Simulation summary

| compound | space group | functional | result |
|---|---|---|---|
| LaAg4Ga2 | Cmmm | r2SCAN meta-GGA | lanthanum 5d occupation number per atom 2.1; occupied La 5d band center relative to the Fermi level -2.07 eV; lanthanum 4f occupation number per atom 0.1; occupied La 4f band center relative to the Fermi level -1.72 eV; silver 4d occupation number per atom 9.8; occupied Ag 4d band center relative to the Fermi level -4.93 eV |
| Co$_{2}$Ni$_{7}$ | P-31m | r2SCAN meta-GGA | interband contribution to ε$_{2}$ at 0.5 eV 89; interband contribution to ε$_{2}$ at 0.75 eV 49; interband contribution to ε$_{2}$ at 1 eV 32; interband contribution to ε$_{2}$ at 1.25 eV 28; interband contribution to ε$_{2}$ at 1.5 eV 26; interband contribution to ε$_{2}$ at 2 eV 22 |
| FeNi$_{3}$Ge | C2/c | r2SCAN meta-GGA | magnetic moment 0.9 Bohr magnetons per atom |
| C$_{34}$H$_{24}$F$_{6}$MnN$_{4}$O$_{8}$ | P-1 | r2SCAN+rVV10 | carbon 2p occupation number per atom 2.4; normalized first moment of the occupied C 2p projected density of states about the VBM -6.35 eV; oxygen 2p occupation number per atom 4.7; normalized first moment of the occupied O 2p projected density of states about the VBM -5.34 eV; fluorine 2p occupation number per atom 5.0; normalized first moment of the occupied F 2p projected density of states about the VBM -7.39 eV |
| LaCrSnO$_{6}$ | P-31c | r2SCAN+U shifted to the HSE06 gap | calculated energy difference ΔE (absorption onset minus band gap) 0.03 eV; lowest photon energy with direct absorption coefficient α$_{dir}$ ≥ 10 μm⁻¹ 2.13 eV; optical absorption coefficient for vertical transitions at a wavelength of 589 nm 4.0 per μm; ideal PCE at 0.5 μm absorber thickness (direct transitions only) 20.3 % |
| AgV$_{2}$F$_{12}$ | P-1 | r2SCAN+rVV10 | second-order elastic constant C$_{45}$ -4.4 GPa; second-order elastic constant C$_{46}$ -0.2 GPa; second-order elastic constant C$_{56}$ -2.4 GPa |
| GaCu$_{2}$TbSr$_{2}$O$_{7}$ | #46 | r2SCAN+U | total magnetic moment without the 4f contribution 0.00 μB per formula unit |
| YAlGeO$_{5}$ | C2/c | r2SCAN meta-GGA | V/N 11 Å3/atom |